DFT results

rutile germanium dioxide, As_Ge, charge 0, spin 1/2, about D2h symmetry by DD-PBE0 on HSE06 geometries (remark: this charge is never the stable one) => net spin on all the As atoms 0.28 electrons, net spin on all the Ge atoms 0.08 electrons, net spin on all the O atoms 0.64 electrons
α-quartz SiO2 [P3221], As on Si's site next to Ga on Si's site, charge +1, spin 1/2, about C1 symmetry by hybrid DFT (HSE06) (remark: HSE06, which gave the structure, may spread the hole too far) => net spin on all the As atoms 0.00 electrons, net spin on all the Ga atoms -0.01 electrons, net spin on all the O atoms 1.02 electrons, net spin on all the Si atoms -0.01 electrons
zincblende gallium arsenide [F-43m], V_Ga–Te_As pair, q = -1, S = 1/2, approximate Cs symmetry by PBEsol on HSE06 geometries (remark: sensitive to the k-mesh) => net spin on all the As atoms 0.82 electrons, net spin on all the Ga atoms 0.17 electrons, net spin on all the Te atoms 0.01 electrons